the gas-phase reaction Hf(OMe)4 + H2O → Hf(OH)(OMe)3 + MeOH was studied in CCSD(T)//PBE0-D3(BJ) (remark: not checked against measurements; the saddle lies below the separated products; the reactants first form a complex; the barrier from the reactants' complex may be much higher), where its activation enthalpy at 298 K (one step, from separated reactants) equals -5.9 kJ/mol.

the gas-phase formation of Hf(SiCl<sub>3</sub>)Cl<sub>3</sub> and HCl from HfCl<sub>4</sub> and SiHCl<sub>3</sub> by silylation was studied in ωB97M-V//ωB97X-D3(BJ) (remark: not checked against measurements), where its activation enthalpy at 298 K (from separated reactants, singlet path) equals 198.5 kJ/mol.

Within r2SCAN-D4//ωB97X-D3(BJ), the gas-phase reaction NH3 + cyclo[OSiH2OSiH2OSiH2] → NH2SiH2OSiH2OSiH2OH (second reactant: a molecular model of a siloxane ring of three Si; surface modeled: silica) (remark: not checked against measurements) is found to have an activation enthalpy at 298 K (from separated reactants, singlet path) of 103.1 kJ/mol.

the gas-phase reaction Si(tBu)4 → SiH(tBu)3 + Me2C=CH2 was studied in r2SCAN-D4//PBE0-D3(BJ) (remark: not checked against measurements), where its activation enthalpy at 298 K (one step) equals 358.3 kJ/mol.

Within ωB97M-V//ωB97X-D3(BJ), the gas-phase abstraction Ru(CH2CHCHCH2)(PhEt) + CH3 → Ru(cyclo[C(CH2CH2)CHCHCHCHCH])(CH2CHCHCH2) + CH4 (PhEt: ethylbenzene) (remark: this method missed its lab check on activation energies) is found to have an activation enthalpy at 298 K (from separated reactants, doublet path) of 54.5 kJ/mol.

Within r2SCAN+rVV10//PBE0-D3(BJ), the gas-phase reaction Zr(N(CH3)2)3Cp → Zr(CH3NCH2)(N(CH3)2)Cp + HN(CH3)2 (remark: the same calculation in ωB97M-V missed its lab check on main-group barriers; the saddle lies below the separated products) is found to have an activation enthalpy at 298 K (one step) of 116.1 kJ/mol.

the gas-phase reaction H2O + cyclo[OSiH2OSiH2OSiH2] → HOSiH2OSiH2OSiH2OH (second reactant: a molecular model of a siloxane ring of three Si; surface modeled: silica) was studied in ωB97M-V//ωB97X-D3(BJ) (remark: not checked against measurements), where its activation enthalpy at 298 K (from separated reactants, singlet path) equals 101.9 kJ/mol.

Within PW6B95-D3(BJ)//ωB97X-D3(BJ) (ωB97X-V for some structures), the gas-phase reaction MoOF4 + Si(OH)(OSiH3)3 → Mo(OSi(OSiH3)3)(OH)F4 (second reactant: a molecular model of a lone silanol; surface modeled: silica) (remark: not checked against measurements) is found to have an activation enthalpy at 298 K (from separated reactants, singlet path) of 77.4 kJ/mol.

Within ωB97M(2)//PBE0-D3(BJ), the gas-phase reaction SiH3(NEtMe) → SiH3(NHMe) + C2H4 (remark: not checked against measurements) is found to have an activation enthalpy at 298 K (one step) of 287.6 kJ/mol.

the gas-phase reaction Ru(EtCp)(dmpd) + Si(OH)(NH2)3 → Ru(OSi(NH2)3)(dmpd) + EtCpH (second reactant: a molecular model of a silanol on nitride; surface modeled: silicon nitride; EtCpH: 1-ethylcyclopentadiene, dmpd: 2,4-dimethylpentadienyl) was studied in PBE0-D3(BJ)//ωB97X-D3(BJ) (remark: not checked against measurements; the saddle lies below the separated products; another of the model's groups binds in the highest saddle, which may lie too low; part of the path wasn't followed, so the barrier may be higher), where its activation enthalpy at 298 K (from separated reactants, singlet path) equals 116.5 kJ/mol.

Within PW6B95-D3(BJ)//ωB97X-D3(BJ), the gas-phase reaction MoOF4 + SiH3OH → MoO(OSiH3)F3 + HF (second reactant: a molecular model of a lone silanol, in its smallest model; surface modeled: silica) (remark: not checked against measurements) is found to have an activation enthalpy at 298 K (from separated reactants, singlet path) of 15.3 kJ/mol.

the gas-phase reaction Al(C2H5)2(EtCp) → Al(C2H5)2(CH3) + cyclo[C(CH2)CHCHCHCH] was studied in r2SCAN+rVV10//PBE0-D3(BJ) (remark: the same calculation in ωB97M-V missed its lab check on main-group barriers; a bond opens before this saddle, over an unknown barrier), where its activation enthalpy at 298 K (one step) equals 170.2 kJ/mol.

Within CCSD(T)//ωB97X-D3(BJ), the gas-phase oxidative addition Ru(CH2CHCHCH2)(CO)2 + HCl → RuH(CH2CHCHCH2)Cl(CO)2 (remark: the same calculation in ωB97M-V missed its lab check on activation energies; part of the path wasn't followed, so the barrier may be higher; its basis overbinds saddles with such heavy atoms, so the barrier is probably too low) is found to have an activation enthalpy at 298 K (from separated reactants, singlet path) of -25.8 kJ/mol.

Within r2SCAN-D4//ωB97X-D3(BJ), the gas-phase reaction MoCl5 + Si(NH2)(OSiH3)3 → Mo(NHSi(OSiH3)3)Cl4 + HCl (second reactant: a molecular model of an amino group on oxide; surface modeled: silicon oxynitride) (remark: not checked against measurements) is found to have an activation enthalpy at 298 K (from separated reactants, doublet path) of 2.5 kJ/mol.

the gas-phase reaction GeH3(NHMe) → GeH4 + HN=CH2 was studied in PBE0-D3(BJ) (remark: not checked against measurements), where its activation enthalpy at 298 K (one step) equals 335.0 kJ/mol and its activation entropy at 298 K and 1 bar (one step) equals -9 J/(mol K).

Within CCSD(T)//PBE0-D3(BJ), the gas-phase reaction Rh(hfac)(C2H4)2 + H2 → RhH(C2H4)2 + Hhfac (hfac: hexafluoroacetylacetonato) (remark: not checked against measurements; the saddle lies below the separated products; oxidative addition wasn't searched) is found to have an activation enthalpy at 298 K (one step, from separated reactants) of 120.9 kJ/mol.

Within r2SCAN-D4//PBE0-D3(BJ), the gas-phase reaction SnCl3(OtBu) → SnCl3(OH) + Me2C=CH2 (remark: not checked against measurements) is found to have an activation enthalpy at 298 K (one step) of 186.1 kJ/mol.

Within r2SCAN+rVV10//PBE0-D3(BJ), the gas-phase reaction SiH2I2 → SiI2 + H2 (remark: the same calculation in ωB97M-V missed its lab check on main-group barriers) is found to have an activation enthalpy at 298 K (one step) of 246.3 kJ/mol.

Within PW6B95-D3(BJ)//ωB97X-D3(BJ), the gas-phase protolysis MoO2Br2 + HN(CH3)2 → MoO2(N(CH3)2)Br + HBr (remark: the same calculation in ωB97M-V missed its lab check on activation energies) is found to have an activation enthalpy at 298 K (from separated reactants, singlet path) of 42.2 kJ/mol.

Within ωB97M-V//ωB97X-D3(BJ), MoOCl<sub>4</sub> + Si<sub>2</sub>H<sub>6</sub> → MoH(O)Cl<sub>3</sub> + SiH<sub>3</sub>SiH<sub>2</sub>Cl (gas-phase ligand exchange) (remark: not checked against measurements; part of the path wasn't followed, so the barrier may be higher) is found to have an activation enthalpy at 298 K (from separated reactants, singlet path) of 67.5 kJ/mol.